Simulation summary

ordered Ga₀.₂₅Al₀.₇₅P (P4̄3m, no. 215), Bi_Ga, ordered phase of the alloy | HSE06 | Bi–P nearest-neighbour bond length for charge +2 2.56 Å | off-center displacement of Bi (charge state +2) 0.00 Å | Bi–P nearest-neighbour bond length for charge +1 2.64 Å | off-center displacement of Bi (charge state +1) 0.00 Å